A-type La$_2$O$_3$, Co incorporated on the La sublattice, charge 0, spin 2, about Cs symmetry, nucleus: La with 7 O at 2.36 to 2.73 Å, 3.9 Å from the atom with the most spin, mean of 2 alike by PBEsol on HSE06 geometries (remark: hardly checked against measurements for such a metal; the isotropic part lacks core polarization) → isotropic hyperfine constant a$_{iso}$ of ¹³⁹La 4.72 MHz, anisotropic ¹³⁹La hyperfine coupling constant b (A∥ = a + 2b) 1.00 MHz